Simulation summary

## GaZn2Cu in P4/mmm
PET-MAD-S 1.6 (machine-learned potential) results
ΔE_f: 0.00 eV atom⁻¹

## In2GaB2As5 in Cm
hybrid DFT (HSE06) results
ΔE_f: -0.04 eV atom⁻¹

## GaAlMgO4 in Cmc21
WC results
remark: doubtful: it includes the strain energy of another functional's geometry
ΔE_f: -2.59 eV atom⁻¹

## VWSiGe3 in Cm
rev-vdW-DF2 results
remark: doubtful: it includes the strain energy of another functional's geometry
ΔE_f: -0.11 eV atom⁻¹

## CaV2O5 in Pmmn
DFT (r2SCAN) results
ΔE_f: -2.92 eV atom⁻¹

## CdAg2SiSe4 in I-42m
DFT (PBEsol) results
ΔE_f: -0.32 eV atom⁻¹

## Al3PtLa2CaGe2 in Amm2
MS-PBEl results
ΔE_f: -0.82 eV atom⁻¹

## Al2Ge2Se3S in Fmm2
DFT (PBEsol) results
ΔE_f: -0.51 eV atom⁻¹